DFT results

Li3AgBe4P4 (I4mm, tetragonal) by optB88-vdW (remark: doubtful: it includes the strain energy of another functional's geometry) → E_f -0.51 eV atom⁻¹